r²SCAN predicts that La$_2$YFe$_3$Si$_6$ in C2/m, no. 12 has a min. Y–1NN distance of 3.043 Å and a maximum first-shell bond length around yttrium of 3.476 Å. r²SCAN predicts that YScAg$_4$ in C2/m, no. 12 has a min. Y–1NN distance of 3.014 Å and a maximum first-shell bond length around yttrium of 3.046 Å. HSE gives monoclinic yttrium(III) oxide a min. Y–1NN distance of 2.184 Å and a maximum first-shell bond length around yttrium of 2.709 Å.